Computed values

DFT-r2SCAN predicts that tetragonal lithium calcium orthosilicate [No. 121] has a splitting of the top two valence bands of 0.24 eV. r2SCAN shifted to the HSE06 gap + SOC predicts that orthorhombic bismuth tetrathiophosphate [No. 73] has an index of refraction along a at a wavelength of 589 nm of 3.47, a refractive index for 589 nm light polarised parallel to the b-axis of 3.53 and a refractive index at 589 nm for light polarized along c of 3.33. DFT-r2SCAN gives cubic CrCoRuAl [No. 216] an E_hull of 63 meV/atom, an E_coh of 4.82 eV atom⁻¹ and a ρ of 7.97 g/cm^3. DFT-r2SCAN gives tetragonal LaNiIrGe2 [No. 129] a formation energy of -0.8 eV atom⁻¹. DFT-r2SCAN gives tetragonal Cu2Al [No. 139] an ε″ (interband, 3 eV) of 16 and an ε″ (interband, 5 eV) of 5.8. DFT-r2SCAN gives monoclinic SrMg2Sn2 [No. 11] a plasma frequency ωp of 2.41 eV, an RMS Fermi velocity of 6.78 ×10⁵ m/s, an interconnect figure of merit ρλ of 74.8 ×10⁻¹⁶ Ω m², a minimum plasma frequency of 0.64 eV, a maximum plasma frequency of 3.63 eV and a ρ0λ along the best axis of 38.0 ×10⁻¹⁶ Ω m². DFT-HSE06 predicts that trigonal Ba3NiSn2O9 [No. 164] has a calculated band-gap energy of 0.1 eV. DFT-r2SCAN predicts that Y3Sc2Ge3 [P63/mcm] has a plasma frequency ωp of 1.77 eV, an RMS Fermi velocity of 2.43 ×10⁵ m/s, an interconnect figure of merit ρλ of 41.8 ×10⁻¹⁶ Ω m², a minimum plasma frequency of 1.72 eV, a maximum plasma frequency of 1.88 eV and a ρ0λ along the best axis of 33.1 ×10⁻¹⁶ Ω m². r2SCAN+U+rVV10 gives CsTl2TiBr6 [C2/m] an effective mass of conduction electrons along a direction inclined 3° to the reciprocal lattice vector a* of 10 mₑ, an electron m* at 3° relative to the c axis of 16 mₑ and an electron effective mass me* along the b direction of 24 mₑ. DFT-r2SCAN predicts that orthorhombic Zr3NbN3 [No. 63] has a D(EF) of 0.48 per eV per atom. DFT-r2SCAN predicts that orthorhombic Rb3AuPb4 [No. 59] has an atomic volume of 42 Å³ per atom. DFT-r2SCAN gives tetragonal MoAgZn2 [No. 123] an average Mo Bader charge of 0.14 e, an average Ag Bader charge of -0.21 e and an average Zn Bader charge of 0.04 e. r2SCAN+rVV10 gives monoclinic CsTl2TeSe [No. 11] a D(EF) of 0.15 per eV per atom. DFT-r2SCAN gives CaPd3PtB [P6/mmm] an average Ca Bader charge of 1.46 e, an average Pd Bader charge of -0.32 e, an average Pt Bader charge of -0.66 e and an average B Bader charge of 0.17 e. r2SCAN+U predicts that CeClF2 [Cmcm] has an effective mass of electrons of 20.00 mₑ. r2SCAN+rVV10 gives orthorhombic diarsenic pentasulfide [No. 43] a per-atom electron population of the occupied As(4s) states of 1.8, a VBM-referenced center of mass of the occupied As 4s partial DOS of -9.81 eV, a per-atom electron population of the occupied As(4p) states of 2.7, a per-atom electron population of the occupied S(3p) states of 4.3 and a VBM-referenced center of mass of the occupied S 3p partial DOS of -2.93 eV. DFT-r2SCAN predicts that hexagonal AuTi3N2 [No. 194] has a density of states at the Fermi level with spin-orbit coupling of 0.62 per eV per atom. r2SCAN shifted to the HSE06 gap gives Na3AlF7 [P-1] a calculated absorption onset energy minus bandgap of 0.08 eV, a threshold energy for direct absorption of 10 per micrometer of 3.46 eV, an absorption coefficient at 589 nm from direct transitions of 0.00 per μm and a theoretical maximum power conversion efficiency of a 0.5 μm thick solar cell from direct absorption of 1.4 %. DFT-r2SCAN gives tetragonal La4Rh3Ga16 [No. 123] an atomic volume of 19 Å³ per atom. DFT-r2SCAN gives BaSrInGa [Amm2] a per-atom electron population of the occupied Ga(4s) states of 1.5, an occupied Ga 4s band center relative to the Fermi level of -5.64 eV, a per-atom electron population of the occupied Ga(4p) states of 2.8 and an occupied Ga 4p band center relative to the Fermi level of -1.25 eV. DFT-r2SCAN gives hexagonal CaCdGe [No. 189] a real relative permittivity (n² − k²) at 633 nm of 4.1 and an imaginary dielectric function ε2(633 nm) of 39. DFT-r2SCAN gives orthorhombic BaMgPtZn2 [No. 44] a λ at the reflectance dip of 430 nm and a reflectivity at the dip wavelength of 45 %. DFT-r2SCAN gives orthorhombic BaSrAl [No. 63] a formation energy of -0.1 eV atom⁻¹. DFT-HSE06 predicts that Cs2PdI2Br4 [I4/mmm] has a calculated band-gap energy of 1.2 eV. DFT-r2SCAN gives orthorhombic Sc6SbTe2 [No. 62] a density of states at the Fermi level with spin-orbit coupling of 0.70 per eV per atom. DFT-r2SCAN gives rhombohedral LaCu2Ga [No. 166] a width of the energy range where the principal components of Re ε differ in sign of 0.00 eV and a mean ε2 over 800–2500 nm (interband only, no Drude term) of 33. DFT-r2SCAN gives tetragonal HfGa2Al [No. 119] an abs. cross section per particle volume (small sphere in water, 400–700 nm) of 6.6 μm²/μm³ and an abs. cross section per particle volume (small sphere in water, 700–1350 nm) of 5.9 μm²/μm³. DFT-r2SCAN gives triclinic Co13Ni2 [No. 2] an atomic volume of 11 Å³ per atom. r2SCAN+U gives trigonal BiCoRuO6 [No. 149] an ε″ (interband, 0.5 eV) of 26, an ε″ (interband, 0.75 eV) of 14, an ε″ (interband, 1 eV) of 7.8, an ε″ (interband, 1.25 eV) of 8.8, an ε″ (interband, 1.5 eV) of 8.0 and an ε″ (interband, 2 eV) of 7.1. DFT-r2SCAN gives tetragonal YNbCo4B4 [No. 123] a Vzz(Y) of -7.89 ×10²¹ V/m², an electric field gradient asymmetry η at the yttrium nucleus of 0.00, a Vzz(Nb) of -8.24 ×10²¹ V/m², an electric field gradient asymmetry η at the niobium nucleus of 0.00, a magnitude of the Nb quadrupole coupling constant of 63.7 MHz and a max. NQR freq. (Nb) of 10.6 MHz. DFT-r2SCAN predicts that monoclinic Nb2RhPd6 [No. 12] has a Fermi-level DOS projected onto Nb 4d orbitals (per eV per Nb atom) of 0.91, a Fermi-level DOS projected onto Rh 4d orbitals (per eV per Rh atom) of 0.56 and a Fermi-level DOS projected onto Pd 4d orbitals (per eV per Pd atom) of 0.33. DFT-HSE06 gives orthorhombic FeTi6N4 [No. 63] a calculated band-gap energy of 0.0 eV.